Computed values

[PET-OMAD-S (machine-learned potential)] SSe3TeZn5 [R3m]: frequency of the lowest Γ-point optical mode (negative values denote imaginary frequencies) = -34.22 1/cm
[DFT-HSE06] PbYZr [P4/nmm]: frequency of the lowest Γ-point optical mode (negative values denote imaginary frequencies) = 64.85 1/cm
[DFT-PBEsol] FeInRh2 [P4/mmm], -1.5% uniaxial strain parallel to [100]: frequency of the lowest Γ-point optical mode (negative values denote imaginary frequencies) = 134.3 1/cm
[DFT-PBEsol] NiAsS [Pmn21]: frequency of the lowest Γ-point optical mode (negative values denote imaginary frequencies) = 121.9 1/cm
[DFT (LDA)] HfS2 [R-3m]: frequency of the lowest Γ-point optical mode (negative values denote imaginary frequencies) = 153.3 1/cm
[DFT-PBEsol] GeSi4 [I-4m2], P = 0.5 GPa: frequency of the lowest Γ-point optical mode (negative values denote imaginary frequencies) = 81.39 1/cm
[DFT-r2SCAN] BaIKSe [P4/mmm]: frequency of the lowest Γ-point optical mode (negative values denote imaginary frequencies) = 36.75 1/cm, κl,avg (300 K) = 2.679 W/mK, in-plane (⊥ c) lattice thermal conductivity at 300 K = 2.995 W/mK, κph ∥ c at 300 K = 2.046 W/mK, orientation-averaged phonon thermal conductivity at 300 K for isotopically pure material = 2.687 W/mK
[DFT-PBEsol] AlB4N5 [I-4], biaxially strained by +1.5% in the (001) plane: frequency of the lowest Γ-point optical mode (negative values denote imaginary frequencies) = 447.3 1/cm, κl,avg (300 K) = 154.7 W/mK, in-plane (⊥ c) lattice thermal conductivity at 300 K = 153.4 W/mK, κph ∥ c at 300 K = 157.3 W/mK, orientation-averaged phonon thermal conductivity at 300 K for isotopically pure material = 167.2 W/mK
[DFT-PBEsol] Al2As3Ga2Sb [Pmm2], biaxially strained by -0.75% in the (001) plane: frequency of the lowest Γ-point optical mode (negative values denote imaginary frequencies) = 52.57 1/cm
[HSE06+D3(BJ)] H2ScBr5 [P1]: frequency of the lowest Γ-point optical mode (negative values denote imaginary frequencies) = 51.57 1/cm
[DFT-PBEsol] Al2STe [R3m]: frequency of the lowest Γ-point optical mode (negative values denote imaginary frequencies) = 109.4 1/cm
[MACE-MPA-0 (machine-learned potential)] C4NbTiW2 [Pmm2]: frequency of the lowest Γ-point optical mode (negative values denote imaginary frequencies) = 51.87 1/cm
[DFT-r2SCAN] LiO8 [Cm]: frequency of the lowest Γ-point optical mode (negative values denote imaginary frequencies) = -59.30 1/cm
[vdW-DF3-opt2] PdSe2 [P21/c], at 2 GPa: frequency of the lowest Γ-point optical mode (negative values denote imaginary frequencies) = 54.35 1/cm
[DFT-r2SCAN] BeMg3O4 [I-42m]: frequency of the lowest Γ-point optical mode (negative values denote imaginary frequencies) = 282.4 1/cm, mean high-frequency relative permittivity = 2.903, isotropically averaged refractive index n(λ → ∞) = 1.704, Δn (ne − no) = 0.011
[DFT-HSE06] Ge5SSeTe3 [Cm], biaxially strained by +1% in the (001) plane: frequency of the lowest Γ-point optical mode (negative values denote imaginary frequencies) = 36.89 1/cm
[DFT-HSE06] Cs3F4Tl [R3m], biaxially strained by -2% in the (0001) plane: frequency of the lowest Γ-point optical mode (negative values denote imaginary frequencies) = 36.92 1/cm
[PET-MAD-S 1.6 (machine-learned potential)] K2Li2SeTe [P4mm]: frequency of the lowest Γ-point optical mode (negative values denote imaginary frequencies) = 78.74 1/cm
[r²SCAN+D3(BJ)-ATM] Ba3Sc2Cu2O5S2 [I4/mmm], -2.25% uniaxial strain along [001]: frequency of the lowest Γ-point optical mode (negative values denote imaginary frequencies) = 45.94 1/cm, mean high-frequency relative permittivity = 5.397, isotropically averaged refractive index n(λ → ∞) = 2.323
[DFT-PBEsol] Sc2GeSe [P63/mmc]: frequency of the lowest Γ-point optical mode (negative values denote imaginary frequencies) = 82.76 1/cm
[DFT-HSE06] Pb2Se3Zn [Cc]: frequency of the lowest Γ-point optical mode (negative values denote imaginary frequencies) = 27.25 1/cm
[DFT-r2SCAN] Cu2GaInTe4 [I-42m]: frequency of the lowest Γ-point optical mode (negative values denote imaginary frequencies) = 51.36 1/cm
[DFT-PBEsol] GaSnTi2 [I-4m2]: frequency of the lowest Γ-point optical mode (negative values denote imaginary frequencies) = 131.8 1/cm, basal-plane resistivity due to electron-phonon scattering at 300 K = 31.25 uOhm cm, 300 K lattice-scattering resistivity along c = 28.34 uOhm cm, electron-phonon coupling strength λ = 0.316, electron mean free path at 300 K = 5.077 nm
[PET-OMat-S (machine-learned potential)] ZrAg5 [P4/mmm]: frequency of the lowest Γ-point optical mode (negative values denote imaginary frequencies) = 57.79 1/cm
[PET-OMat-S (machine-learned potential)] CdSeTeZn [R3m], fixed HgZnSeTe cell: frequency of the lowest Γ-point optical mode (negative values denote imaginary frequencies) = 36.75 1/cm
[DFT-HSE06] Y3NiAl5 [P-62m]: frequency of the lowest Γ-point optical mode (negative values denote imaginary frequencies) = 122.0 1/cm
[SevenNet-0 (machine-learned potential)] WMo2AlC2 [P63/mmc]: frequency of the lowest Γ-point optical mode (negative values denote imaginary frequencies) = 31.72 1/cm
[PET-OMat-S (machine-learned potential)] AgAl4Cu2 [Cmmm]: frequency of the lowest Γ-point optical mode (negative values denote imaginary frequencies) = 64.97 1/cm
[DFT-PBEsol] InGa5N6 [P3m1]: frequency of the lowest Γ-point optical mode (negative values denote imaginary frequencies) = 61.14 1/cm
[PET-OMat-S (machine-learned potential)] Al3GaP3Sb [Cm], -2% uniaxial strain parallel to [010]: frequency of the lowest Γ-point optical mode (negative values denote imaginary frequencies) = 58.85 1/cm
[DFT-HSE06] Au3Ba2Ga [Pmm2]: frequency of the lowest Γ-point optical mode (negative values denote imaginary frequencies) = 47.63 1/cm
[DFT-r2SCAN] Ag2HgSnS3Se [Cm], +1% uniaxial strain along [010]: frequency of the lowest Γ-point optical mode (negative values denote imaginary frequencies) = 19.26 1/cm